Calculated properties

With DFT (r2SCAN), we obtain for Cl at the Σ5 (001) twist grain boundary in fcc Ir (solute coverage of one atom per 0.74 nm²) (remark: this method missed its lab check) a solute binding energy at the most stable site relative to a substitutional site in bulk Ir, negative if bound of -2.05 eV.